- beta-hafnium molybdate (C2/c, monoclinic): DFT (r2SCAN) ρ_calc 5.83 g/cc, energy above the lowest-energy combination of other phases -6 meV per atom, cohesive energy (E_coh) 6.22 eV atom⁻¹